Calculated properties

Compound & Case & Theory & q$_{Bader}$(Cl, reacting atom) at the TS [e] \\
\hline
Re(0001) with 5.7 Cl per nm² on its terrace & etch step *ReO3 + *Cl → ReO3Cl(g) (the Re is an adatom, and takes Cl from the terrace), 1.05 nm² cell & r2SCAN+rVV10 & -0.55 \\